Crystal & Symmetry & Method & Result \\
\hline
Cu$_{2}$MnZr$_{8}$(PO$_{4}$)$_{12}$ & No. 2 & r2SCAN+U & 3p orbital population per P atom (occupied states) 1.0; centroid of the occupied P 3p PDOS (E$_{VBM}$ = 0) -7.10 eV; 2p orbital population per O atom (occupied states) 5.0; centroid of the occupied O 2p PDOS (E$_{VBM}$ = 0) -4.80 eV \\
Ca2InBiAs & P21/m & r2SCAN+rVV10 & absorptive part of the interband relative permittivity at 3 eV 11; absorptive part of the interband relative permittivity at 5 eV 7.9 \\
DyRu2Si2 & I4/mmm & r2SCAN & average imaginary part of the interband relative permittivity (800–2500 nm) 22 \\
MgNi$_{4}$Sb & No. 216 & r2SCAN & closest Ni–Ni contact distance 2.40 Å; Mg–Ni nearest-neighbor distance 2.82 Å; Ni–Sb nearest-neighbor distance 2.82 Å \\
Na$_{2}$Ni$_{2}$B$_{12}$O$_{21}$ & No. 15 & r2SCAN+U & energy offset ΔE to the next same-spin valence band 0.03 eV \\
Bi2MnGaO6 & P1 & r2SCAN+U & elastic constant C$_{44}$ 70.3 GPa; elastic constant C$_{55}$ 63.2 GPa; elastic constant C$_{66}$ 52.1 GPa; elastic constant C$_{14}$ -25.9 GPa; elastic constant C$_{15}$ -8.5 GPa; elastic constant C$_{16}$ 11.9 GPa \\
Ru$_{2}$HfIn & No. 123 & r2SCAN & EFG tensor eigenvalue V$_{zz}$ for Ru -2.99 ×10²¹ V/m²; asymmetry parameter η of the Ru EFG tensor 0.00; modulus of the ruthenium nuclear quadrupole coupling e²Qq/h 33.3 MHz; highest ν$_{NQR}$(Ru) 9.99 MHz; EFG tensor eigenvalue V$_{zz}$ for Hf 5.09 ×10²¹ V/m²; asymmetry parameter η of the Hf EFG tensor 0.00 \\
Ti$_{6}$Pd$_{7}$Al$_{16}$ & No. 225 & r2SCAN & g(E$_{F}$) 0.27 per eV per atom \\